[PBEsol] monoclinic ordered SnS0.5Se0.5Te (C2): mean electron mass = 0.08 m_e
[PBEsol] trigonal Ga1 O1 P1 Sr1 (P3m1): mean electron mass = 0.30 m_e
[mBJ] tetragonal Al2 N4 Sn1 Zn1 (I-4): mean electron mass = 0.28 m_e
[PBEsol+U] CdY2O4 (Cmcm): mean electron mass = 0.37 m_e
[PBEsol] CsKNa2Te2 (P4mm): mean electron mass = 0.23 m_e
[r2SCAN] monoclinic As1 Ba2 Ga2 P3 Sr1 (Cm) (remark: doubtful: the gap is so narrow that the bands may be inverted): mean electron mass = 0.31 m_e
[r2SCAN] hexagonal F1 In1 Se1 (P63mc): mean electron mass = 0.07 m_e
[MS2] monoclinic ordered Sc0.25In0.25Al0.5N (P2/m) (remark: doubtful): mean electron mass = 0.57 m_e